crystal & case & theory & remark & result \\
\hline
H_i near the a-Al$_2$O$_3$/a-In$_3$GaZn$_2$O$_8$ interface & site in a-Al$_2$O$_3$ at 0.2 Å from interface no. 2, bound to 1 O in the +1 state and to 1 Ga in the -1 state & DFT-HSE06 & one site in one model; one charge is only metastable; the H stays a proton, with its electrons on the stack's own atoms; its depth differs with its charge; this method missed its lab check; includes rebonding & optical (vertical) transition level ε$_{opt}$(0→+1) with respect to the valence band maximum of amorphous In$_3$GaZn$_2$O$_8$ 1.26 eV; structural relaxation energy after vertical charging, q = 0 to q = +1 3.44 eV; configuration coordinate displacement ΔQ for the +1/0 transition 16.5 amu^½ Å \\
O_i near the a-HfO$_2$/a-In$_3$GaZn$_2$O$_8$ interface & 1.0 Å into the amorphous HfO2 from interface 1, bonded to 1 In + 2 O at charge +2, bonded to 1 Hf + 1 In + 1 Zn at charge -2 & DFT-HSE06 & one site in one model; this method missed its lab check; includes rebonding & optical (vertical) transition level ε$_{opt}$(+1→0) with respect to the valence band maximum of amorphous In$_3$GaZn$_2$O$_8$ 2.72 eV; structural relaxation energy after vertical charging, q = +1 to q = 0 1.61 eV; optical (vertical) transition level ε$_{opt}$(0→+1) with respect to the valence band maximum of amorphous In$_3$GaZn$_2$O$_8$ -0.34 eV; structural relaxation energy after vertical charging, q = 0 to q = +1 1.45 eV; configuration coordinate displacement ΔQ for the +1/0 transition 7.1 amu^½ Å \\